Computed values

crystal, space group, system, functional, remark, CBM effective mass [m₀]
C10H14MgN4O8, P-1, -, r²SCAN+rVV10, doubtful, 2.97
W3CrO12, "Cm, No. 8", at 10 GPa, rev-vdW-DF2, doubtful, 1.28
Nb2MoO8, Cmm2, on the lattice of V2MoO8, SCAN, -, 0.76
K2Li2HfTe4, "C2/m, No. 12", -, DFT-r2SCAN, doubtful, 0.37
ZrPtS4, "C2/m, No. 12", -, r²SCAN+D3(BJ), -, 0.80
sodium carbonate (Na2CO3), "P2_1/m, No. 11", -, TASK, -, 2.41
Ba2ZnS3, "Pnma, No. 62", +0.8% biaxial strain in the (001) plane, DFT-PBEsol, -, 0.56
Ga6AlPSb6, Imm2, -, r²SCAN+rVV10, doubtful, 0.07